First-principles data

Q: What does r2SCAN+rVV10 give for a free-standing (101) film of 8 cation layers cut from polar orthorhombic (Pca21) ZrO2 (polar axis c, in-plane lattice relaxed, with areas as cut, bare, faces named by its polarization as cut) (remark: this method missed its lab check; the film left that phase as it relaxed, and what it became depends on the search)?
A: The change from the bulk in the spacing between cation layers 7 and 8 (counted from the polarization's positive face) is -28.3 %.